DFT results

compound; space group; functional; result; experimental value
germanium(II) sulfide; No. 11; r²SCAN+rVV10; theoretical band gap 0.6 eV; GeS (orthorhombic): band gap = 1.6 eV (indirect)
YGeTaO6; P-31c; r²SCAN; volume 12 Å³ per atom; -